First-principles data

Task: estimate the r2SCAN meta-GGA result for a Zn atom (neighbours O at 1.86, 1.92, 2.06 and 2.08 Å; nearest metal Ga at 2.83 Å; 4.13 Å from the defect) at interstitial H (charge 0; as H on metal; nearest metals In at 2.0 Å, Ga at 2.1 Å, Ga at 2.7 Å, Ga at 2.7 Å and In at 2.8 Å) in amorphous InGaZnO4 cooled from the melt at 3 K/ps (remark: a learned potential made the glass; the structure isn't a minimum in HSE06; the isotropic part lacks core polarization; this form is never the stable one in HSE06).
Answer: ⁶⁷Zn isotropic hyperfine parameter A_iso -1.4 MHz, smallest-magnitude principal value of the ⁶⁷Zn hyperfine tensor 0.4 MHz, intermediate-magnitude ⁶⁷Zn A-tensor principal component -1.6 MHz and zinc-67 principal hyperfine parameter A of largest magnitude -3.1 MHz